compound; space group; functional; remark; bulk modulus B0 [GPa]
RbKAg2Cl6; P-1; SevenNet-l3i5 (machine-learned potential); doubtful: it relaxed to a cell whose proportions differ from the given one's by over 8%; 11